- tetragonal perovskite CsPbCl₃ (P4/mbm, no. 127): r2SCAN+rVV10 net spin moment 0.00 Bohr magnetons per atom
- KAuTe₂ (P4/mbm, no. 127): r2SCAN+rVV10 (remark: or more) mh* along the heaviest direction 50 m0
- Li3MgF2 (R-3m): r2SCAN+rVV10 solar absorptance of a flat surface 41 %, quasi-static Q_LSPR (−ε1/ε2) at 633 nm 1.34, reflectance at 633 nm 56 %
- Hf₂SnN₄ (Fd-3m, no. 227), temperature: 300, bands: hse06, doping: 19: Boltzmann transport at a constant relaxation time (r2SCAN's bands fitted to HSE06's, with spin-orbit coupling) Seebeck coefficient at 300 K and an electron concentration of 10¹⁹ cm⁻³ in the constant relaxation time approximation -100 μV/K, conductivity mass of electrons (n = 10¹⁹ cm⁻³, T = 300 K) 0.19 m0, Fermi surface complexity factor at an electron concentration of 10¹⁹ cm⁻³ and 300 K 0.8, (S²σ)_max for electron doping (CRTA, τ = 10 fs, T = 300 K) 1.6 μW/(cm K²), maximum n-type power factor along the best axis at 300 K (τ = 10 fs) 1.6 μW/(cm K²), n-type power factor anisotropy at 300 K (best-axis peak over worst-axis value at the same doping) 1.0
- half-Heusler MgNiBi: r2SCAN+rVV10, from the optical spectrum intraband plasma frequency 5.74 eV
- Li4Mg2GaAl (P-4m2): r2SCAN meta-GGA density 2.04 g cm⁻³, E_hull (compound itself excluded from the hull) 17 meV/atom, cohesive energy per atom 2.20 eV per atom, N(EF) 0.28 per eV per atom
- As₄OS₄ (C2/c, no. 15): HSE06 hybrid DFT calculated band gap Eg 2.27 eV
- CuZn2GaS4 (I-4): r2SCAN meta-GGA net spin moment 0.00 Bohr magnetons per atom
- Mg₂CdCl₆ (P-31m, no. 162): r2SCAN+rVV10 net spin moment 0.00 Bohr magnetons per atom
- Hg₃Cl₂ (C2/m, no. 12): HSE06 hybrid DFT calculated smallest direct gap 2.34 eV
- CsPbBiS3 (P3m1): r2SCAN+rVV10 density 6.16 g cm⁻³, E_hull (compound itself excluded from the hull) 4 meV/atom, cohesive energy per atom 3.45 eV per atom
- Na3LiWO5 (P-1): r2SCAN meta-GGA atomic volume 11.3 A^3/atom
- ScReB2 (Pnma): r2SCAN, quasi-harmonic to first order direction-averaged linear expansion coefficient αL(300 K) computed with the r2SCAN functional 5.6 ×10⁻⁶ K⁻¹, average linear thermal expansion coefficient from 300 to 1000 K calculated with r2SCAN 6.8 ×10⁻⁶ K⁻¹, r2SCAN Grüneisen parameter γ at 300 K 1.44, (∂P/∂T)_V at 300 K (r2SCAN) 3.83 MPa/K
- CsTeO₃ (Fm-3m, no. 225): r2SCAN meta-GGA net spin moment 0.00 Bohr magnetons per atom
- KCaMg3Bi3 (P-6): HSE06 hybrid DFT calculated band gap Eg 0.27 eV
- LiGa₂ (P4/mmm, no. 123): r2SCAN meta-GGA atomic volume 16.4 A^3/atom
- Ba₂PtHg (Fm-3m, no. 225): r2SCAN meta-GGA net spin moment 0.00 Bohr magnetons per atom
- rock-salt NaBr (Fm-3m, no. 225): Boltzmann equation in r2SCAN+rVV10 direction-averaged lattice thermal conductivity κL at 300 K from dispersion-corrected r2SCAN 3.72 W/m-K; vs measured: thermal conductivity = 2.5 W/(m K) (polycrystal, 273 K, pressed at 8000 atm)
- beta-CsSnBr₃: r2SCAN+rVV10 atomic volume 38.0 A^3/atom
- LiYF₄ (I4₁/a, no. 88): r2SCAN meta-GGA E_form -4.06 eV per atom
- KSnAsTe (Pca2₁, no. 29): r2SCAN meta-GGA atomic volume 36.6 A^3/atom
- ordered Hg₀.₅Cd₀.₅ (P6/mmm, no. 191): r2SCAN+rVV10, from the optical spectrum intraband plasma frequency 7.09 eV
- NaBF₄ (Pmn2₁, no. 31): r2SCAN meta-GGA maximum thickness-extensional electromechanical coupling k_t² 27.5 %, highest longitudinal piezoelectric stress constant 0.78 C m⁻², max. clamped-film piezoelectric constant e31,f 1.29 C m⁻², largest ratio of the squared effective piezoelectric coefficient e31,f to the absolute permittivity 24.4 GPa, maximum thickness-shear mode (TSM) coupling k² 48.6 %
- Ag2ZrBr6 (P-31m): an optimally tuned hybrid with spin-orbit coupling calculated band gap Eg 3.75 eV